First-principles data

r2SCAN+rVV10 gives BiNpCl6 (R-3) a shortest Bi–Cl distance of 2.72 Å and a shortest Np–Cl distance of 2.74 Å.